* RhGa4 (P-421c), (001) facet, 6.5 Å thick film: hybrid DFT (HSE06) calculated E_gap 0.00 eV
* Sr2MgSb2 (Cmc21): HISS calculated E_gap 1.62 eV
* W2V2S5Te3 (Pm): HSE06+D3(BJ) calculated E_gap 0.00 eV
* La3Cu2Zn (P4/mmm), (110) facet, 5.1 Å thick film: HISS calculated E_gap 0.00 eV
* MgHfZrAg, slab model of the (110) surface, ~9 Å thick, outermost Ag replaced by Au: SG4 calculated E_gap 0.00 eV
* Nb2Co2In (P4/mbm), (100) facet, 14.0 Å thick film: DFT (LDA) calculated E_gap 0.00 eV
* BaAg3Sn (I4mm), (100) facet, 7.4 Å thick film: DFT (r2SCAN) calculated E_gap 0.00 eV
* HgSe (Pmmn), (100) facet, 6.5 Å thick film: HISS+SOC calculated E_gap 1.69 eV; vs measured: bulk HgSe (F-43m): band gap = 0.0 eV (zero-gap material)
* In2Ga2STe5 (Cm), (010) facet, 4.2 Å thick film: HISS calculated E_gap 2.28 eV
* Sn5S6 (C2/m), (010) facet, 5.6 Å thick film: optB86b-vdW calculated E_gap 0.00 eV
* Ta4CoP (P4/mcc): hybrid DFT (HSE06) calculated E_gap 0.00 eV
* Ir8Cu (I4/mmm), (100) facet, 12.1 Å thick film: HISS calculated E_gap 0.00 eV
* α-MoB2, (11-20) facet, 7.5 Å thick film: optB86b-vdW calculated E_gap 0.00 eV; vs measured: bulk MoB2 (hexagonal, P6/mmm): band gap = 0 eV (metallic, no gap)
* Mg2LaSnGe, slab model of the (100) surface, ~9 Å thick, outermost Mg replaced by Al: HISS calculated E_gap 0.00 eV
* CoNi2Se4 (C2/m), (001) facet, 10.6 Å thick film: hybrid DFT (HSE06) calculated E_gap 0.00 eV
* NaO2Cl (C2/c), (001) surface, 11.4 Å film: hybrid DFT (HSE06) calculated E_gap 4.33 eV
* Na2CdSnS4 (I-4), (100) facet, 6.4 Å thick film: hybrid DFT (HSE06) calculated E_gap 3.17 eV
* SrMgPd, slab model of the (100) surface, around 8 Å in thickness: hybrid DFT (HSE06) calculated E_gap 0.00 eV
* SrLaGaO4 (I4mm), (100) facet, 7.7 Å thick film: HSE12 calculated E_gap 4.48 eV
* Nb4W5 (I4/mmm), (100) surface, 14.4 Å film: hybrid DFT (HSE06) calculated E_gap 0.00 eV
* GeC (P2/m): HSE06+D3(BJ) calculated E_gap 0.39 eV
* NbTeSe (Cm): vdW-DF3-opt2 calculated E_gap 0.00 eV
* FeCoZn (I4mm), (110) surface, 10.1 Å film: hybrid DFT (HSE06) calculated E_gap 0.00 eV
* Sc2Ni6Si, (0001) film, about 11 Å thick (on the ordered crystal's own axes), with Pt for the outermost Ni: HISS calculated E_gap 0.00 eV